Q: What does r2SCAN meta-GGA give for Y4SiGe3 (Cm)?
A: The DOS near E_F (about ±0.4 eV) is 0.470 states/eV per atom, the highest Γ-point phonon frequency of the simulation cell is 284.2 1/cm and the excess enthalpy over a mechanical mixture of Cmcm YSi and Cmcm YGe is 4.091 meV/atom.

Task: estimate the r2SCAN meta-GGA result for Pd1 Ti1 Zr1 (No. 129).
Answer: formation energy from the elements -0.46 eV atom⁻¹

Q: What does DFT (PBEsol) give for Al1 Ga2 In2 Sb5 (No. 119)?
A: The G_Hill is 25.37 GPa, the Young's modulus (Voigt–Reuss–Hill average) is 64.65 GPa, the C11 is 85.80 GPa, the C12 is 21.32 GPa, the C13 is 36.11 GPa and the C33 is 71.09 GPa.

Task: estimate the optB88-vdW result for Au1 Sb1 (No. 139).
Answer: DOS near E_F (about ±0.2 eV) 0.541 states/eV per atom and average electron speed at the Fermi level 10.05 10⁵ m/s